Ti₄NbAl₅ (Cm), lead-for-aluminum substitution (next to 6 Al, 2 Nb and 4 Ti), substituted fraction x = 1/15 | PET-MAD-S 1.6 (machine-learned potential) | substitution energy: 1.5 eV